Simulation summary

Compound; Space group; System; Theory; Remark; Work function φ [eV]
(101)-oriented Nb₂Si surface; I4/mcm; thickness t = 3.9 Å; LDA; -; 4.31
WPd₃; -; (100) slab, ~9 Å thick ({0001} of the parent hexagonal lattice), outermost Pd replaced by Au; r2SCAN; -; 5.17
MnFe₃Co; -; (010) slab, film thickness ~8 Å, plane indexed on the ordered lattice; PBEsol; -; 4.95
IrCo₂Ni; -; (112̄0) slab, around 8 angstroms thick, outermost cobalt swapped out for rhodium; HISS; doubtful; 4.44
(100)-oriented YTaAl surface; P4/nmm; thickness t = 8.1 Å; vdW-DF; -; 3.03
(100)-oriented CaZnGa₃ surface; I4mm; thickness t = 8.3 Å; HSEsol; -; 4.07
(100)-oriented Ti₂RuB₂ surface; P4/mbm; thickness t = 5.8 Å; r2SCAN+rVV10; -; 3.91
(110)-oriented CaLaCuGa surface; F4̄3m; thickness t = 12.8 Å; LDA; -; 3.27
(100)-oriented Pt₅Ge₂ surface; C2/c; thickness t = 10.7 Å; HISS; -; 5.09
(110)-oriented Mg₅La₄Y surface; P4/mmm; thickness t = 11.0 Å; vdW-DF2; -; 3.41
(110)-oriented Ti₆C₅ surface; C2/m; thickness t = 13.1 Å; PBEsol; -; 2.75
(001)-oriented Ti₃Zn₂N surface; P4₁32; thickness t = 8.4 Å; r2SCAN; -; 3.75